1. H-terminated Si0.5Ge0.5(100)-(2×1) with one H per dimer atom, etch step (*Ge)(*Si)(*SiH)GeH + HCl(g) → (*Ge)(*Si)GeHCl + *SiH2 (HCl breaking the Ge-Si dimer bond), initial Ge coordination: H 1.54, Si 2.40, Si 2.46, Ge 2.44 Å, 2.46 Å bond broken, cell area 1.22 nm²: r2SCAN+rVV10 (remark: one random arrangement of the alloy) Ge-Cl distance at the transition state (a bond that the reaction forms) 3.20 Å, Si-H distance at the transition state (a bond that the reaction forms) 1.71 Å, scissile Cl–H bond length in the transition structure 1.92 angstrom, scissile Ge–Si bond length in the transition structure 3.02 angstrom, lower bound for the imaginary wavenumber at the transition state 651 1/cm